{"formula": "chalcopyrite ZnGeAs2", "case": "bismuth-for-arsenic substitution, on 1 of 16 sublattice sites", "xc": "PBEsol", "substitutional energy [eV]": 1.0}
{"formula": "cesium barium cadmium selenide Cs2BaCd2Se4", "sg": "No. 12", "case": "(010) slab, 6.7 Å thin film", "xc": "r2SCAN+SOC", "remark": "doubtful: it includes the strain energy of another functional's geometry", "specific surface energy [J/m^2]": 0.5}
{"formula": "VCu2 intermetallic", "sg": "No. 139", "xc": "PBEsol", "density of electronic states g(E) within roughly 0.2 eV on either side of the Fermi level [states/eV per atom]": 0.833, "average Fermi velocity [10⁵ m/s]": 4.055, "GH [GPa]": 62.06, "VRH-averaged elastic modulus E [GPa]": 167.1, "elastic modulus C11 [GPa]": 270.4, "elastic modulus C12 [GPa]": 123.6}
{"formula": "InGeS3", "sg": "No. 12", "case": "sheet, 2-layer slab", "xc": "HSE06+D3(BJ)", "conduction band minimum below the vacuum level [eV]": 4.5}
{"formula": "TaRu3", "sg": "P63/mmc", "case": "neutral Ta-on-Ru antisite, 24-atom cell, Ru-rich", "xc": "HSE06", "remark": "doubtful: it includes the strain energy of another functional's geometry", "formation enthalpy [eV]": 0.3}
{"formula": "Mo2GaC MAX phase", "case": "gold-for-molybdenum substitution, on 1 of 16 sublattice sites", "xc": "HSE12", "density of electronic states g(E) within roughly 0.4 eV on either side of the Fermi level [states/eV per atom]": 0.339}
{"formula": "Na4MgSi2Se6", "sg": "No. 5", "case": "neutral antisite magnesium on the sodium sublattice (site 3 of 4), 26-atom supercell", "experiment": "undoped Na4MgSi2Se6 (monoclinic, C2): band gap 2.85 eV", "xc": "HSE06", "calculated widest band gap in the vicinity of the Fermi level [eV]": 2.950, "calculated energy of the lowest unoccupied state relative to the highest occupied state [eV]": 0.331, "total magnetization of the cell [Bohr magnetons]": 1, "max. atomic spin moment ms [Bohr magnetons]": 0.115}
{"formula": "BaCu intermetallic", "sg": "No. 166", "case": "neutral oxygen interstitial defect, Ba-rich case, periodic cell with 28 atoms", "xc": "WC", "remark": "doubtful: it includes the strain energy of another functional's geometry", "formation enthalpy [eV]": -4.6}
{"formula": "palladium silver gallium fluoride PdAg2GaF6", "sg": "No. 2", "case": "(110) slab, 6.5 Å thin film", "xc": "LDA", "density of electronic states g(E) within roughly 0.2 eV on either side of the Fermi level [states/eV per atom]": 0.498}
{"formula": "CrNi5 intermetallic", "sg": "No. 38", "xc": "MEAM (force field)", "GH [GPa]": 80.18, "VRH-averaged elastic modulus E [GPa]": 210.1, "isotropic Poisson ratio (VRH)": 0.310, "longitudinal wave velocity of the polycrystalline aggregate [km s⁻¹]": 5.809, "polycrystalline transverse sound velocity [km s⁻¹]": 3.049, "Debye temperature from elastic wave velocities [K]": 455.3}
{"formula": "Cu2NiAu3Ag3In6", "sg": "No. 146", "xc": "r2SCAN", "ρ [g cm⁻³]": 10.20, "average nearest-neighbor distance ⟨dNN⟩ [Å]": 2.696, "lattice parameter a [Å]": 7.784, "lattice constant c [Å]": 16.65, "Ni–neighbour distance averaged over the 11 closest atoms [Å]": 2.816, "Cu–neighbour distance averaged over the 11 closest atoms [Å]": 2.836}
{"formula": "Nb10Si6C", "sg": "No. 162", "xc": "r2SCAN", "lattice parameter a [Å]": 7.567, "lattice constant c [Å]": 5.248}
{"formula": "Cu6Zn6In intermetallic", "sg": "No. 12", "case": "neutral copper-site vacancy (site 2 of 2), 26-atom supercell", "xc": "HSE06", "density of electronic states g(E) within roughly 0.4 eV on either side of the Fermi level [states/eV per atom]": 0.211}
{"formula": "indium aluminum nitride InAlN2", "sg": "No. 33", "case": "(100) slab, 8.6 Å thin film", "xc": "HSE06", "conduction band minimum below the vacuum level [eV]": 3.8}
{"formula": "In4NP2As", "sg": "No. 38", "case": "neutral oxygen interstitial defect, pure-element reservoirs, 32-atom supercell", "xc": "HSE06", "remark": "doubtful: it includes the strain energy of another functional's geometry", "formation enthalpy [eV]": -1.6}
{"formula": "ZrRuAu2", "sg": "P4/mmm", "case": "neutral Zr vacancy, 32-atom cell, from the pure elements", "xc": "r2SCAN", "formation enthalpy [eV]": 4.0}
{"formula": "Np4SO3", "sg": "No. 221", "xc": "LDA+U", "remark": "doubtful", "density of electronic states g(E) within roughly 0.4 eV on either side of the Fermi level [states/eV per atom]": 0.582, "degree of spin polarisation around EF [%]": 36.28, "enthalpy of mixing ΔH_mix from the Fm-3m end members NpS and NpO [meV/atom]": -32.74}
{"formula": "Ge2SnF8", "sg": "No. 12", "case": "sheet, 3-layer slab", "xc": "HSE06", "effective mass of electrons [m_0]": 1.02}
{"formula": "Cd4ZnSeTe4", "sg": "No. 8", "xc": "PBEsol", "effective mass of electrons [m_0]": 0.06}
{"formula": "TiNbFe4 intermetallic", "sg": "No. 216", "case": "neutral antisite niobium on the titanium sublattice, pure-element reservoirs, 24-atom supercell", "xc": "r2SCAN", "remark": "doubtful", "formation enthalpy [eV]": 0.5}
{"formula": "Pb5S2Se3", "sg": "No. 71", "xc": "OFR2", "remark": "doubtful", "effective mass of electrons [m_0]": 0.15}
{"formula": "cobalt nitride Co8N", "sg": "No. 225", "case": "(111) slab, 4.1 Å thin film", "xc": "HISS", "remark": "doubtful: the run may have ended in a false, metastable or unconverged electronic or spin state", "net magnetic moment μ [μB per atom]": 1.7}
{"formula": "Ir3Si2", "sg": "P-3m1", "case": "(11-20) surface, 4.0 Å film", "xc": "r2SCAN", "average nearest-neighbor distance ⟨dNN⟩ [Å]": 2.389, "slab thickness d between the centres of the outermost atoms [Å]": 2.011, "shortest interatomic distance [Å]": 2.374}
{"formula": "KLiBr2", "sg": "Cmcm", "case": "(010) surface, 21.7 Å film", "xc": "r2SCAN", "conduction band minimum below the vacuum level [eV]": 2.1}